Within HLE17, a (101̄0) slab of Ca₂SrO₃ (space group P3̄m1, no. 164) (12.0 Å thick) is found to have an IP of 3.63 eV. Within DFT (r2SCAN), a (101̄0) slab of Bi₂BaLi₄ (space group R3̄m, no. 166) (5.6 Å thick) (remark: doubtful: the cells may differ in a second way, such as a distortion that only some of them made, so their differences needn't come from the stated change) is found to have an IP of 3.12 eV.